DFT results

[BEEF-vdW] TiMo₃S₆Te₂ (space group P3m1, no. 156), (0001) biaxial strain, ε = +0.8%: density of states within about 0.4 eV of the Fermi level = 0.275 states/eV per atom, energy relative to the unstrained cell = 1.432 meV/atom, mean in-plane stress, positive in tension = 1.483 GPa
[HSE06] Fe₃Ir₂PdNi₆ (space group Pmm2, no. 25), (001) biaxial strain, ε = +2.4%: density of states within about 0.4 eV of the Fermi level = 0.297 states/eV per atom, spin polarisation near the Fermi level = -0.95 %, largest spin moment on one atom = 3.582 μB
[HSE12] FeNi₇B₄ (space group Cmm2, no. 35): density of states within about 0.4 eV of the Fermi level = 0.201 states/eV per atom, spin polarisation near the Fermi level = -12.27 %, largest spin moment on one atom = 3.139 μB
[v2-sregTM] MgMnSn (space group P4/nmm, no. 129), moments aligned ferromagnetically: density of states within about 0.4 eV of the Fermi level = 0.607 states/eV per atom, spin polarisation near the Fermi level = -25.22 %, largest spin moment on one atom = 2.555 μB
[HSE06] Au₂ZnIn₃ (space group Pn3̄m, no. 224), lattice fixed to that of Au₂Al₃Zn (remark: doubtful): density of states within about 0.4 eV of the Fermi level = 0.296 states/eV per atom
[r2SCAN+rVV10] Co₃Pt₄Cu₅ (space group P3m1, no. 156), lattice fixed to that of Co₃Ag₄Cu₅: density of states within about 0.4 eV of the Fermi level = 0.674 states/eV per atom, spin polarisation near the Fermi level = -30.55 %, largest spin moment on one atom = 2.127 μB
[TM] Sc2Ti6AsP3 (space group Amm2): density of states within about 0.4 eV of the Fermi level = 0.784 states/eV per atom
[r2SCAN] TaAl₂O₄ (space group Imma, no. 74), lattice fixed to that of TaGa₂O₄: density of states within about 0.4 eV of the Fermi level = 0.450 states/eV per atom